We ran r²SCAN+U on orthorhombic MgNiSnO(PO4)2 (Pnma, no. 62) and found that its ΔE_hull is 73 meV atom⁻¹, its density is 3.96 g/cm³ and its formation energy with SOC is -2.299 eV/atom.
We ran r2SCAN on orthorhombic Sm2Pt3Ge5 (Ibam, no. 72) and found that its density of states at the Fermi level is 0.25 per eV per atom.
When Cs4CuGe2O7 (P-1) is calculated with r2SCAN, the formation energy is -1.72 eV/atom.
When NaLi5Cl6 (C2/m) is calculated with r²SCAN shifted to the HSE06 gap, the long-wavelength refractive index is 1.68, the high-frequency dielectric constant is 2.84, the n(589 nm) is 1.70, the Δn (long-wavelength limit) is 0.000, the optical birefringence at 589 nm is 0.000 and the constringence is 51.